compound  space group  system  method  remark  density of electronic states g(E) within roughly 0.4 eV on either side of the Fermi level [states/eV per atom]
Co₂NiSi₆  P3̄m1  Li atom occupying a Ni lattice site (LiNi), on 1 of 4 sublattice sites  PBEsol  doubtful  0.233
GeCSi₆  R3  Ga atom occupying a Ge lattice site (GaGe), on 1 of 4 sublattice sites  PBEsol  -  0.132
MgCu₄Sn  F4̄3m  neutral vacancy on the Cu sublattice (VCu), calculated in a cell of 24 atoms  PBEsol  -  0.293
Pb₂CGe  P4̄m2  P atom occupying a Ge lattice site (PGe), x_P = 25%  WC  -  0.280
Ga₅N₂Sb₃  C2  -  PBEsol+D3(BJ)  -  0.046
kotulskite (PdTe)  -  -  r2SCAN  -  0.494
NiAs-type BiNi  P6₃/mmc  -  r2SCAN+rVV10  -  0.595
Ti₂SiGe  Pmmm  (100) biaxial strain ε∥ = -1.2%, ordered-cell indexing  LDA  -  0.655
Ag₅NiSn₂  Pmm2  Ge atom occupying a Sn lattice site (GeSn) (site 2 of 2), x_Ge = 12.5%  LDA  -  0.334
Pd4GeSi  P-6  As substituting for Ge (site 3 of 3), 1 in 6  r2SCAN  -  0.210
W6MoN7  Cm  neutral N vacancy (site 5 of 7), 42-atom cell  PBE  -  0.456
YIn₃N₄  Pm3̄m  C atom occupying a N lattice site (CN) (next to 4 In and 2 Y), on 1 of 16 sublattice sites  PBEsol  -  0.269